{"formula": "amorphous InGaZnO4 (cooled at 3 K/ps)", "case": "O atom (neighbours Ga at 2.01 Å (which has 5 O), In at 2.06 Å (5 O), Zn at 2.10 Å (4 O), In at 2.19 Å (6 O); 3.85 Å from the defect) at interstitial H (charge -1; as H on metal; nearest metals In at 1.8 Å, Ga at 2.1 Å, Ga at 2.6 Å, Ga at 2.8 Å and Ga at 2.8 Å)", "xc": "r2SCAN meta-GGA", "remark": "such values missed their lab check; a learned potential made the glass; usually not the lowest form at this charge; includes a lasting rearrangement of the glass", "oxygen-17 quadrupolar coupling C_Q [MHz]": 3.09, "asymmetry parameter of the nuclear quadrupole interaction": 0.50}
{"formula": "a free-standing (001) film of 6 cation layers cut from tetragonal (P42/nmc) HfO2", "case": "indexed on a 3.6 × 3.6 × 5.2 Å cell, at +1.5% biaxial strain, bare", "xc": "HSE06 on r2SCAN+rVV10 geometries", "remark": "this method missed its lab check; it may have no barrier to the lower form; only metastable; the k-mesh can miss a band edge", "ionization energy from the bulk VBM averaged over both surfaces [eV]": 8.75}
{"formula": "amorphous SiO2 with 4.1×10¹⁴ OH/cm²", "case": "reaction O-[C5H13O2Si]* + Hf(MeCp)2Me(OMe) → O-Hf(MeCp)2(OMe)* + [C5H13O2Si]Me (Hf(MeCp)2Me(OMe) = methoxo(methyl)bis(methylcyclopentadienyl)hafnium) at a full inhibitor layer of trimethoxy(propyl)silane (bound by Si(nPr)(OMe)3 + H* → SiC5H13O2* + CH4O; 2.8 per nm²), 1.45 nm² cell, gas at 10 Pa", "xc": "transition-state theory on rev-vdW-DF2//r2SCAN+rVV10", "remark": "not checked against measurements; from a constrained structure, not a true saddle; one patch of a glass that a learned potential made; the slab has a lower form; with estimated vibrations", "Arrhenius activation energy of the surface reaction starting from the adsorbed state at 250 °C [eV]": 3.98, "decadic logarithm of the rate coefficient in s⁻¹ for reaction out of the adsorbed state at 250 °C": -27.1, "lg of the reactive collision probability at the surface at 250 °C": -40.6}
{"formula": "Co at the (11-24)[1-100] symmetric tilt grain boundary of hcp Ru", "case": "one solute atom per 0.65 nm²", "xc": "DFT (PBEsol)", "remark": "the same calculation in r2SCAN missed its lab check", "minimum segregation energy over all sites, relative to a substitutional site in bulk Ru (negative if bound) [eV]": -0.36}